Calculated properties

A surface Cu atom (bonded to 9 Cu, and to Ge of the adsorbate; level with the adsorbate-free surface's top heavy atom) beside reacted Ge2H6 (split into Ge2H5 (on Cu) and H (on Cu)) on clean Cu(111) surface (surface coverage 1.14 nm⁻²) was studied in r2SCAN on r2SCAN+rVV10 geometries (remark: other products may be lower), where its ground-state q_Bader(Cu) equals -0.01 e and its atoms-in-molecules (AIM) charge on Cu with the core vacancy present and its charge counted equals 0.49 e.
the 9-cation-layer free-standing (110) slab of NaCl-type MgO (Fm-3m) (uncovered surfaces) was studied in r2SCAN+rVV10 (remark: not checked against measurements; the k-mesh can miss a band edge), where its electron affinity (EA) based on the bulk conduction band edge, averaged over the top and bottom surfaces equals 0.05 eV.
An O atom (bonded to 1 In and 2 Ga at 1.83 to 2.05 Å) in amorphous multicomponent oxide with In, Ga and Zn cations in a mole ratio of 1:1:2 (sample 5, generated by quenching, no defect introduced) was studied in LAK on r2SCAN geometries (remark: such values missed their lab check; a learned potential made the glass), where its ¹⁷O quadrupolar coupling constant C_Q equals 4.72 MHz.
The reaction O-H* + MoCl5 → O-MoCl4* + HCl at a full inhibitor layer of butanoic acid (bound by nPrCOOH + OH* → C4H7O2* + H2O; 3.4 per nm²) on a-SiO2 slab with 4.1 surface OH per nm² (1.45 nm² periodic slab, gas held at 10 Pa) was studied in transition-state theory on optB88-vdW//r2SCAN+rVV10 (remark: not checked against measurements; an unconfirmed saddle; one patch of a glass that a learned potential made; the slab has a lower form; with estimated vibrations), where its log10 of the rate constant from the adsorbed state in s⁻¹ at 400 °C equals -7.6.
Within r2SCAN on r2SCAN+rVV10 geometries, a free-standing (011) slab of polar orthorhombic (Pca21) Hf0.5Zr0.5O2 with 4 cation layers (Ps along c, interleaved Hf and Zr atomic layers, nothing adsorbed) (remark: not checked against measurements; includes the effect of the field from its faces' net charge; it may have no barrier to the lower form; only metastable) is found to have a slab energy in excess of the bulk crystal divided by the total area of both surfaces of 1.778 J m-2 and an E − E(bulk monoclinic P21/c) of 1094.6 meV per cation.
Within PBE0-D3(BJ)//ωB97X-D3(BJ), gaseous Al(vinyl) (name: vinylaluminium) (remark: not checked against measurements; more diffuse functions might bind the anion more; the ion is at best metastable) is found to have an EA (adiabatic) of 0.28 eV and a vertical detachment energy of the anion of 0.31 eV.
the protonolysis reaction Ga(CH3)3(g) + HCOOH(g) → Ga(HCOO)(CH3)2(g) + CH4(g) was studied in ωB97M-V//ωB97X-D3(BJ) (remark: this method missed its lab check on activation energies), where its ΔH‡ (298 K, singlet path, vs. separated reactants) equals -27.4 kJ/mol.
Within ωB97M-V//r2SCAN+rVV10, an inhibitor layer of pyrrole (bound by pyrrole + OH* → C4H4N* + H2O) on amorphous Al2O3 with 7.2 OH per nm² (1.11 nm² cell) (remark: r2SCAN+rVV10 missed its lab check on layers' densities and losses; one patch of a glass that a learned potential made; sensitive to the site; the slab has a lower form; this layer may not form) is found to have a reaction energy per added molecule from 0 to 0.9 per nm² of -0.01 eV, a reaction energy per added molecule from 0.9 to 1.8 per nm² of 0.11 eV, a reaction energy per added molecule from 1.8 to 2.7 per nm² of 0.21 eV and a reaction energy per added molecule from 2.7 to 3.6 per nm² of 0.86 eV.